{"formula": "GeNa2O4Zn", "sg": "I-4", "xc": "DFT-r2SCAN", "calculated band gap [eV]": 3.3}